Formula, Symmetry, System, Functional, Result
tetragonal Hf₂Fe₂Ir₂InGa, "P-4m2, No. 115", in the unit cell of Hf₂Fe₂Ir₂AlGa, r²SCAN, mean distance to the nearest neighbour 2.642 Å; mean distance from the In site to its 8 nearest neighbours 2.689 Å
rhombohedral W-Mo-Co compound WMo₂Co, "R-3m, No. 166", -, r²SCAN, lattice constant a 2.721 Å; lattice constant c 27.97 Å; density 12.08 g/cm³; mean distance to the nearest neighbour 2.692 Å
Ti6IrBi, Pm-3, at 3 GPa, vdW-DF-C09, density of states within about 0.2 eV of the Fermi level 1.117 states/eV per atom
NiAs-type BeTe, "P6₃/mmc, No. 194", -, RPA@r2SCAN, formation energy 0.01 eV/atom
tetragonal Fe-Co-Pd compound Fe₃Co₃Pd₂, "P4mm, No. 99", -, PBEsol, lattice constant a 2.775 Å; lattice constant c 12.39 Å; density 9.703 g/cm³; mean distance to the nearest neighbour 2.449 Å; shortest distance from Fe to its first shell of neighbours 2.366 Å; longest distance from Fe to its first shell of neighbours 2.850 Å
Si2C3, R3m, at 2 GPa, WC, density of states within about 0.2 eV of the Fermi level 0.109 states/eV per atom
TiNiSi2, Cmcm, -, RPA@r2SCAN, formation energy -0.45 eV/atom
trigonal Cd₃Mg₃S₂Te₄, "P3m1, No. 156", -, PBEsol, formation energy -0.69 eV/atom